Computed values

Calculations on Mn2RuGe (space group No. 216) with r2SCAN meta-GGA yield an average volume per atom of 14 Å³/atom.
With HSE06 hybrid DFT, we obtain for Ag2TeI4 (space group No. 136) a calculated E_g (direct) of 2.04 eV.
Calculations on CdIr3Sb3S5 (space group R3) with r2SCAN+rVV10 yield an average volume per atom of 19 Å³/atom.
With r2SCAN meta-GGA, we obtain for Y5Bi3 (space group No. 193) (remark: the magnetic order is undecided) a magnetic moment of 0.2 μB/atom.
With an optimally tuned hybrid (PBE-based, with a spin-orbit correction), we obtain for Li2BeGeO4 (space group No. 7) a calculated difference between the minimum direct gap and the fundamental gap with the optimally tuned hybrid functional of 0.00 eV.
With HSE06 hybrid DFT, we obtain for Tm2Si2O7 (space group No. 12) (remark: 4f levels left out) a calculated E_gap of 6.8 eV.
With r2SCAN meta-GGA, we obtain for Cs2PdSb2 (space group No. 87) a ΔH_f of -0.5 eV per atom.
Calculations on Ca3MoO6 (space group P21/c) with r2SCAN meta-GGA yield a mass per unit volume of 4.06 g/cm³, a ΔE vs. competing phases of 8 meV/atom and an atomization energy per atom of 5.83 eV per atom.
With HSE06 hybrid DFT, we obtain for Ti2GeO6 (space group C2) an average volume per atom of 18 Å³/atom.
In the lab, KCu4S3 (P4/mmm) shows a density of 4.565 g/cm³ (tetragonal, X-ray density). Calculations on KCu4S3 (space group No. 123) with GGA-PBE yield a mass per unit volume of 4.53 g/cm³, a ΔE vs. competing phases of 34 meV/atom, an atomization energy per atom of 3.43 eV per atom and a density of states at the Fermi level of 0.46 per eV per atom.
Calculations on FeCr3S6 (space group No. 146) with HSE06 hybrid DFT yield a magnetic moment of 0.4 μB/atom.
With HSE06 hybrid DFT, we obtain for CdGa4Sb4Se (space group R3m) a calculated E_gap of 0.8 eV.